DFT results

compound; case; functional; remark; log₁₀ of the net reaction rate per surface site (s⁻¹) at 150 °C, side reactions ignored; log₁₀ of the net reaction rate per surface site (s⁻¹) at 250 °C, side reactions ignored; log₁₀ of the net reaction rate per surface site (s⁻¹) at 350 °C, side reactions ignored
bare TiN(100) surface; "reaction [C4H9S]* + RuCpEt(CO)2 → [C4H9S]Ru(C5H5)Et(CO)* + CO (RuCpEt(CO)2 = dicarbonyl(cyclopentadienyl)(ethyl)ruthenium) at a full inhibitor layer of butanethiol (bound by BuSH → C4H9S* + ½ H2; 5.6 per nm²), 1.78 nm² cell, gas at 10 Pa"; transition-state theory on rev-vdW-DF2//r2SCAN+rVV10; "not checked against measurements; from a constrained structure, not a true saddle; its electronic state is in doubt; the final products' energy is unknown; the reference layer relaxed to a lower form; with estimated vibrations"; -65.4; -53.3; -45.1